Computed values

We ran r2SCAN meta-GGA on amorphous La50Ni44P6 (remark: a learned potential made the glass) and found that its Kubo–Greenwood electrical resistivity at 300 K is 214 μΩ·cm.

When Ta₈₀Ni₂₀ metallic glass is calculated with r2SCAN meta-GGA (remark: a learned potential made the glass; some cells are partly ordered), the Kubo–Greenwood electrical resistivity at 300 K is 152 μΩ·cm.

When Ti₆₉Al₂₅B₆ metallic glass is calculated with r2SCAN meta-GGA (remark: a learned potential made the glass; some cells are partly ordered), the Kubo–Greenwood electrical resistivity at 300 K is 214 μΩ·cm.

We ran r2SCAN meta-GGA on amorphous Ta68B32 (remark: a learned potential made the glass) and found that its Kubo–Greenwood electrical resistivity at 300 K is 181 μΩ·cm.